Calculated properties

compound & space group & method & result \\
\hline
K2HgSe2 & I4/mmm, #139 & LDA & average electron effective mass 0.35 m_e \\
LaCuGe2Si & I4mm, #107 & r2SCAN & N(E) within ~0.2 eV of E_F 0.317 states/eV per atom; intraband plasma frequency ω_p (isotropic average) 5.798 eV; in-plane Drude plasma frequency 6.808 eV; free-carrier plasma energy in the c direction 2.860 eV; ρ × λ (directional average) 13.78 10⁻¹⁶ Ω m²; basal-plane ρλ 10.27 10⁻¹⁶ Ω m² \\